DFT results

spinel Y2CdSe4 (No. 227) | PBE | electron effective mass: 0.15 m_e
Ir1 Pt7 (No. 65), In substitutional on Ir, substituted fraction x = 1/4 | PBEsol | ΔE_sub: -1.55 eV
orthorhombic chromium monoboride, Cu substitutional on Cr, substituted fraction x = 1/12 | r2SCAN | ΔE_sub: 1.79 eV
KAlGeO4 (P31c), V substituting for Ge, 1 in 6 | PBEsol | unit cell dimension a: 5.260 Å | c-axis lattice parameter: 9.039 Å | mean dopant-site bond length (CN = 4): 1.782 Å | volume change per atom: 0.569 %
In1 La1 Pd2 (No. 194), Sn substitutional on In, substituted fraction x = 1/8 | MACE-MPA-0 (machine-learned potential) | ΔE_sub: -0.28 eV
Al1 In3 N8 Sc2 Y2 (No. 3) | PBE | crystal density: 6.166 g/cc | ⟨dNN⟩: 2.231 Å | unit cell dimension a: 5.662 Å | lattice parameter b: 6.639 Å | c-axis lattice parameter: 5.682 Å | β angle of the conventional unit cell: 108.7 °
Nb1 Si8 Ta1 Ti2 (No. 8), neutral Si monovacancy (site 5 of 6), 24-atom simulation cell | r2SCAN | average DOS within approximately ±0.4 eV of the Fermi level: 0.278 states/eV per atom
MoP4 (molybdenum tetraphosphide) (No. 15), (001) facet, 8.2 Å thick film | PBE | work function Φ: 4.82 eV
Hf1 Pb1 S3(010) (No. 62), 3.8 Å thick film | PBE | CBM depth below vacuum: 4.10 eV
Sc2YInO6 (R3) | PBEsol | unit cell dimension a: 5.482 Å | c-axis lattice parameter: 14.38 Å
Ag1 Cu1 Zn1 (No. 74) | PBEsol | unit cell dimension a: 4.826 Å | lattice parameter b: 5.436 Å | c-axis lattice parameter: 6.971 Å | crystal density: 8.601 g/cc | ⟨dNN⟩: 2.566 Å | mean bond length at the Zn site for 16-fold coordination: 3.008 Å
Y2O3 (R-3c), (0001) surface, 7.6 Å film | HSE06@PBE | ionisation energy: 5.20 eV
D022 titanium trialuminide(100), 7.6 Å thick film | PET-OMat-S (machine-learned potential) | γ_surf: 1.71 J/m²
Ge1 Ir1 Ni1 Si1(110) (No. 25), 4.5 Å thick film | PBEsol | γ_surf: 1.26 J/m²
S3 Se1 W2 (No. 187), As substitutional on S (site 3 of 3), substituted fraction x = 1/18 | PBE+D3(BJ) (remark: doubtful) | net spin magnetic moment per cell: 0.250 Bohr magnetons | max. atomic spin moment ms: 0.038 Bohr magnetons
Mo1 S4 Zr1 (No. 51) | r2SCAN+rVV10 | average DOS within approximately ±0.4 eV of the Fermi level: 0.500 states/eV per atom